Calculations on triclinic silver lead aluminum fluoride Ag<sub>2</sub>PbAlF<sub>8</sub> [#2] with DFT-r2SCAN yield a formation energy of -2.4 eV/atom.

With r2SCAN+U+rVV10, we obtain for tetragonal Ca<sub>2</sub>FeO<sub>3</sub>Br [#129] a formation energy of -2.6 eV/atom.